Calculations on a neutral tin-on-cadmium antisite defect (site 2 of 2) in tetragonal Cd3SnS4 [#123] (32-atom supercell) with PBEsol yield a D(E) averaged from about 0.4 eV below to about 0.4 eV above EF of 0.157 states/eV per atom.